crystal  symmetry  system  functional  remark  result
gas-phase reaction of the iridium amidinate complex Ir(Me-amd)(CO)₂ with NH₂ to form Ir(CH₃NC(CH₂)NCH₃)(CO)₂ and NH₃  -  Me-amd: N,N'-dimethylacetamidinate  transition-state theory with Eckart tunneling on PBE0-D3(BJ)//ωB97X-D3(BJ)  not checked against measurements  log10 of the high-pressure-limit rate constant (cm³ molecule⁻¹ s⁻¹) at 100 °C -14.8; log10 of the high-pressure-limit rate constant (cm³ molecule⁻¹ s⁻¹) at 200 °C -14.6; log10 of the high-pressure-limit rate constant (cm³ molecule⁻¹ s⁻¹) at 300 °C -14.3; log10 of the high-pressure-limit rate constant (cm³ molecule⁻¹ s⁻¹) at 400 °C -14.1
amorphous multicomponent oxide with In, Ga and Zn cations in a mole ratio of 1:1:2  -  O atom (neighbours Zn at 1.98 Å (which has 4 O), Zn at 2.00 Å (4 O), In at 2.15 Å (5 O), In at 2.25 Å (6 O); 2.56 Å from the defect) at an O vacancy (charge 0; the missing O was bonded to 1 In and 2 Zn; nearest metals Zn at 1.6 Å, Zn at 1.6 Å, In at 2.1 Å, Zn at 2.8 Å and In at 3.0 Å), broadening = 1 eV, energy calibrated to expt. ZnO peak  r2SCAN with a full core hole  not checked against measurements; a learned potential made the glass  oxygen K-edge photoabsorption cross section at peak 1 of 2 0.80 Mb; oxygen K-edge photoabsorption cross section at peak 2 of 2 0.88 Mb
gaseous CrI3  -  name: chromium triiodide  G0W0@ωB97X-D3(BJ)//ωB97X-D3(BJ)  not checked against measurements  negative of the energy of occupied level 13 relative to vacuum, counted from the highest, degenerate levels grouped 21.0 eV; negative of the energy of occupied level 14 relative to vacuum, counted from the highest, degenerate levels grouped 21.3 eV
third TS in the aqueous-phase acid hydrolysis of the Ge-O bond of Ge(OH)₃-OGe(OH)₃ (a cluster model of GeO₂) with H₃O⁺  -  2 further explicit waters, etchant at 1 mol/L, associative path; at this point: Ge-O breaks and H transfer  B3LYP-D4/C-PCM  -  Ge–O(leaving group) distance 2.238 Å; imaginary frequency magnitude 347 cm⁻¹
zircon-type ZrSiO₄  -  aluminum-for-silicon substitution complexed with hydrogen at an interstitial site, charge 0, C1 symmetry, atom: the defect's H, with 1 O and 1 Zr as neighbours  r2SCAN  -  angle at the hydrogen atom between its bonds to O and Zr 62 degrees; d(H···O) to the closest acceptor that O–H points towards 1.95 Å; O···O separation in the O–H···O contact with the nearest acceptor that the bond faces 2.92 Å; θ(O-H...O) to the closest acceptor in front of the O-H bond 167 degrees
amorphous In-Ga mixed oxide with a molar In-to-Ga ratio of 3:1  -  H atom (neighbours In at 1.80 Å (which has 4 O), In at 2.04 Å (5 O); nearest O at 2.54 and 2.55 Å) at interstitial H (charge -1; as H on metal; nearest metals In at 1.8 Å, In at 2.0 Å, Ga at 2.9 Å, In at 3.1 Å and In at 3.3 Å)  HSE06 on r2SCAN geometries  such values missed their lab check, which had only other elements; a learned potential made the glass; usually not the lowest form at this charge  ²H quadrupole coupling constant C_Q 0.045 MHz; electric-field-gradient (EFG) asymmetry η 0.55
bare Co(0001)  -  F atom (bonded to W, and to Co of the surface; F-W 1.94 Å, F-surface Co 2.14 Å; one of 2 alike) of intact adsorbed WF6, coverage 1.19 per nm²  PBEsol ΔSCF on r2SCAN+rVV10 geometries  its lab check passed, but had no case like this; partly dissociated, with a bond stretched by over 18%  binding energy of the F 1s photoemission line (zero at the Fermi level, calibrated using one measured line) 684.40 eV
otherwise H-covered Si(001)-2×1  -  band of the bend of GeH bonded to two Si (mixed with the bend of H bonded to Ge and Si; the higher in wavenumber of 2 such; one mode per cell) at the reacting site after the step Cl* + H* → HCl(g) (with both atoms from the first of two neighbouring top atoms that aren't dimerised (SiH-Cl and GeH-H); each site atom also has an outer H), 2.4 nm² cell  r2SCAN+rVV10  not checked against measurements; the product may have lower forms  IR intensity per cell from the dynamic dipole normal to the surface 0.0 km/mol
the gas-phase protolysis WH2Cp2 + HBr → WH2CpBr + CpH  -  -  ωB97M-V//ωB97X-D3(BJ)  this method missed its lab check on transition metals' reaction enthalpies  ΔH_r(T = 298 K) 120.4 kJ mol⁻¹; reaction free energy ΔG at 100 °C and 1 bar 99.8 kJ mol⁻¹; reaction free energy ΔG at 200 °C and 1 bar 94.6 kJ mol⁻¹; reaction free energy ΔG at 300 °C and 1 bar 89.6 kJ mol⁻¹; reaction free energy ΔG at 400 °C and 1 bar 84.7 kJ mol⁻¹
amorphous InGaZnO₄ (a-InGaZnO₄)  -  O atom (neighbours Ga at 1.88 Å (which has 3 O), Zn at 1.97 Å (4 O), Zn at 2.03 Å (5 O), In at 2.20 Å (5 O); 3.29 Å from the defect) at an O vacancy holding one H (charge 0; as H on metal; the missing O was bonded to 1 In, 1 Ga and 2 Zn; nearest metals Zn at 2.0 Å, Zn at 2.0 Å, Ga at 2.5 Å, In at 2.6 Å and Ga at 3.3 Å)  HSE06 on r2SCAN geometries  not checked against measurements; a learned potential made the glass; this form is never the stable one in HSE06  Fermi contact coupling A_iso of ¹⁷O -56.8 MHz; smallest-magnitude principal value of the ¹⁷O hyperfine tensor -46.8 MHz; ¹⁷O HFC tensor principal value of intermediate magnitude -46.9 MHz; ¹⁷O hyperfine principal value (largest in magnitude) -76.7 MHz
wurtzite gallium(III) nitride  P6₃mc  calcium-for-gallium substitution complexed with a gallium-site vacancy, total magnetic moment 1 μB for q = -1 and 2 μB for q = -2, metastable configuration at q = -2  HISS  one charge is never the lowest (negative U); the pair isn't bound at some charges; this method missed its lab check  charge-state transition level (-2/-1) referenced to the VBM 3.55 eV; charge-state transition level (-2/-1) under the CBM 0.51 eV
wurtzite Al₀.₆₇Sc₀.₃₃N(0001) film sandwiched between Ti-terminated TiN(111) electrodes under short-circuit conditions  -  8 cation planes thick, ordered alloy with zigzag chains of the rarer cation, rock-salt TiN strained to fit the film, abrupt single-domain model, with 1 N removed and 1 O added for each outermost cation at its top interface  RPBE on r2SCAN+rVV10 geometries  not checked against measurements; the electrode is strained by up to 5.6%; a band edge is near the Fermi level in r2SCAN+rVV10, so carriers may spill into the film; such voltages were far off in lab checks, mostly with the wrong sign  built-in bias from the top-minus-bottom electron barrier difference at zero electric displacement -0.50 V
perovskite SrTiO₃ with 1 Sr replaced by Ba and 1 Ti by Zr in a supercell of 8 formula units  -  one quasi-random cell, stress-free, space group R3, pseudocubic axes a ≤ b ≤ c, single domain at 0 K and fixed strain  LDA  the same calculation in r2SCAN+rVV10 missed its lab check; the cell is polar, so this may be a frozen ferroelectric's response; omits the quantum motion that keeps real SrTiO3 non-polar  orientationally averaged static dielectric constant 104; zero-frequency relative permittivity along a 104; static dielectric constant along b 104; total (ionic + electronic) dielectric constant in the c direction 104
zb-ZnO:Na,Y with Na on 16.7% and Y on 16.7% of cation sites  -  stress-free, Zn₃₂Na₈Y₈O₄₈ SQS supercell, one configuration  LDA  the same calculation in HSE06 missed its lab check  calculated E_gap (counting any defect levels) 1.35 eV
amorphous Ga-Zn mixed oxide with a molar Ga-to-Zn ratio of 1:1  -  O atom (bonded to 1 Ga and 3 Zn; 3.16 Å from the defect) at an O vacancy (charge 0; the missing O was bonded to 2 Ga and 1 Zn; nearest metals Ga at 1.6 Å, Zn at 1.7 Å, Ga at 2.8 Å, Zn at 3.0 Å and Ga at 3.2 Å)  r2SCAN  such values missed their lab check; a learned potential made the glass; the sign means little, as η is near 1  ¹⁷O quadrupolar coupling constant C_Q 3.33 MHz; electric-field-gradient (EFG) asymmetry η 0.92
monoclinic hafnium dioxide  P2₁/c  nitrogen-for-oxygen substitution complexed with a niobium-for-hafnium substitution, charge -1, spin 1/2, on the O site with 4 Hf at a mean 2.20 Å, about C1 symmetry, nucleus: Nb with 6 O at 2.05 to 2.26 Å and 1 N at 2.12 Å, part of the defect and with the most spin  PBEsol on HSE06 geometries  transition-metal guests' couplings missed their lab check; the orbital term is left out, and may be large  anisotropic hyperfine constant b of ⁹³Nb (A∥ = a + 2b) -87.2 MHz
β-trisilicon tetranitride  -  aluminum-for-silicon substitution complexed with a nitrogen-site vacancy, charge -1, Cs symmetry, local vibrational mode: the highest of 2, mostly of atoms other than the defect's Al, in a phonon gap  r2SCAN  its lab check passed, but had no case like this  vibrational frequency in the harmonic approximation 828 cm⁻¹
GeH(SiH₃)₂-GeH₃ SiGe cluster model with its Ge-Ge bond oxidized by peroxyacetic acid in aqueous solution  -  single-step oxidation in 1 M etchant, 3 extra water molecules treated explicitly  ωB97M-V/SMD//B3LYP-D4  this method missed its lab check; probably too high, as this functional overestimates saddles with a long O-O bond  relative Gibbs energy of the TS referenced to separated reactants (2 Ge-O bonds formed, Ge-Ge bond broken, O-O bond broken, H transferred, 25 °C) 151.3 kJ mol⁻¹
cubic indium(III) phosphide  F-43m  nitrogen-for-phosphorus substitution complexed with a phosphorus-site vacancy, net charge +1 e  r2SCAN  -  Bader charge of one P atom 6.2 Å from the defect center -0.82 e
H interstitial close to the Si(001)/HfO₂ interface  -  interface 2, HfO₂ against the lower (001) face of Si, 7.9 Å into the Si, bonded to 2 Si when charged +1, to 1 Si when charged -1  HSE06  one site in one model; a metastable level; this method missed its lab check  +1/0 CTL with respect to the VBM of Si 0.86 eV; distance of the (+1/0) trap level below E_C of Si 0.27 eV; +1/0 CTL referenced to the VBM of amorphous HfO₂ 3.63 eV; CTL (+1/0) depth below the a-HfO₂ CBM 1.92 eV
TiN(001)/a-ZrO₂/TiN(001) (+5.2 O/nm²)  -  O atom (bonded to 1 Ti at 1.87 Å and 2 Zr at 2.12 to 2.22 Å; 2.8 Å from the defect's centre; 1.9 Å into the amorphous ZrO2 from the electrode's outer plane) at F on O's site (1.9 Å into the amorphous ZrO2 from the electrode's outer plane) in a stack  r2SCAN  one small model of the interface  ground-state QTAIM charge of O -1.25 e; electron accumulation on the atom upon its core ionization, counted over bands within approx. 1 eV of the Fermi level 0.00
HF₂⁻ cleavage of Si-C in Si(OH)₃-CH₂F(aq), a cluster model of a low-κ film as made or after plasma  -  explicit solvation by 3 further H2O, 1 mol dm⁻³ etchant, by an associative mechanism  r2SCAN-D4/SMD//B3LYP-D4  this method missed its lab check  G_rel of the reactant complex (RC) at 25 °C, with the infinitely separated reactants set to zero -0.7 kJ mol⁻¹; free energy of TS1 (Si–F formation with H transfer) relative to the isolated reactants at 25 °C 32.3 kJ mol⁻¹; free energy of the adduct intermediate relative to the isolated reactants at 25 °C 20.3 kJ mol⁻¹; ΔG‡(TS2) with respect to the separated reactants for Si–C scission with H transfer at 25 °C 119.0 kJ mol⁻¹; Gibbs free energy of the product complex relative to the separated reactants at 25 °C -122.2 kJ mol⁻¹
clean Al(111) + 10.9 Cl/nm²  -  recoil ejection of AlCl2 from the surface, surface-normal impulse toward the vacuum on all of AlCl₂, linked to the slab by 2 Al–Cl bonds, its Al located 1.96 Å below the uppermost atom, 0.83 nm² cell at 0 K  PBEsol on r2SCAN geometries  the same calculation in r2SCAN missed its lab check on differences between elements' cohesive energies  single-point removal energy of neutral AlCl₂ with no geometry optimization 3.60 eV
(111) rs-SrO/rs-BaO SL  -  alternating 3 and 1 cation layers, stress-free, space group R-3m  PBEsol  not checked against measurements  lowest Γ-point optical phonon frequency (32-atom cell, no LO-TO splitting) 59 cm⁻¹; highest Γ-point optical phonon frequency (32-atom cell, without LO-TO splitting) 434 cm⁻¹
interstitial B at the Σ5 (210)[001] symmetric tilt grain boundary in CsCl-type NiAl  -  one B atom per 0.37 nm² of boundary, pulled along its normal at 0 K with the lateral lattice held, 88-site bicrystal 5.7 Å across at its narrowest with boundaries 14 Å apart  r2SCAN  not checked against measurements; too small to tell from the scatter between runs  change in peak tensile stress relative to the pristine grain boundary 1.0 %
reaction Cu(Me-amd)* → Cu(CH3NC(CH3)NCH2)* + H* on Al-terminated θ-CuAl2(001) precovered with 2.7 CH3CH(CH2)CH3 per nm²  -  1.46 nm² cell, Me-amd: N,N'-dimethylacetamidinate  harmonic transition-state theory on r2SCAN+rVV10//rev-vdW-DF2  the same calculation in rev-vdW-DF2 missed its lab check on clean surfaces' barriers; the surface itself rearranges; the layer rearranges into a higher form than its reference, and a lower one may exist; the search may have missed a lower arrangement of the layer; may be too fast, as any rise to the separated fragments isn't counted  log₁₀ of the forward rate constant k_f (s⁻¹) at 200 °C 5.7; log₁₀ of the forward rate constant k_f (s⁻¹) at 300 °C 6.8; log₁₀ of the forward rate constant k_f (s⁻¹) at 400 °C 7.6; log₁₀ of the reaction probability per gas-surface collision at 300 °C, without blocking by the layer 0.0
amorphous multicomponent oxide with In, Ga and Zn cations in a mole ratio of 1:3:6  -  O atom (bonded to 4 Zn at 1.94 to 2.00 Å), quenched sample no. 5, free of defects  r2SCAN  such values missed their lab check; a learned potential made the glass  ¹⁷O quadrupolar coupling constant C_Q 1.60 MHz; electric-field-gradient (EFG) asymmetry η 0.84
V3Si  Pm-3n  randomly placed V vacancies, 6.2 per 100 lattice sites, or 8% of the V sites, begun with parallel moments, atoms at rest, averaged over directions, two spin channels in parallel  PBEsol + Kubo-Greenwood  spin mixing could raise it  electrical resistivity in the T → 0 limit 106 micro-ohm cm; residual resistivity per unit defect concentration 17 μΩ cm per % of sites
amorphous In-Ga mixed oxide with a molar In-to-Ga ratio of 1:5  -  O atom (bonded to 1 In and 2 Ga; to 2 In and 2 Ga without the defect; 2.55 Å from the defect) at interstitial H (charge -1; as a hydroxyl; nearest metals In at 2.5 Å, Ga at 2.6 Å, Ga at 2.6 Å, In at 3.0 Å and Ga at 3.2 Å)  HSE06 on r2SCAN geometries  such values missed their lab check; a learned potential made the glass; metals trap two of the electrons, and in HSE06 such forms are almost never as stable as charge +1  ¹⁷O quadrupolar coupling constant C_Q 4.19 MHz
the gas-phase ligand exchange RuOF4 + BCl3 → RuOClF3 + BCl2F  -  -  transition-state theory with Eckart tunneling on PW6B95-D3(BJ)//ωB97X-D3(BJ)  not checked against measurements; part of the path wasn't followed, so the barrier may be higher  log10 of the high-pressure-limit rate constant (cm³ molecule⁻¹ s⁻¹) at 100 °C -18.3; log10 of the high-pressure-limit rate constant (cm³ molecule⁻¹ s⁻¹) at 200 °C -17.5; log10 of the high-pressure-limit rate constant (cm³ molecule⁻¹ s⁻¹) at 300 °C -16.9; log10 of the high-pressure-limit rate constant (cm³ molecule⁻¹ s⁻¹) at 400 °C -16.5
the reaction Si3H8* → SiH3SiH2* + SiH3* on Ni/Si-terminated NiSi(111) precovered with 2.6 PF3 per nm²  -  1.16 nm² cell  RPBE//rev-vdW-DF2  an adsorbed state may be short-lived; the layer rearranges into a higher form than its reference, and a lower one may exist; a lower path, on which other bonds change too, may exist; the reactant is unbound in this method, so this means little  E_a from the adsorbed reactant 1.60 eV
Co diffusion along the Σ5 (001) twist grain boundary in fcc Cu  -  -  PBEsol  the same calculation in r2SCAN missed its lab check  segregation energy relative to the most stable site in bulk Cu (negative = favourable) 0.17 eV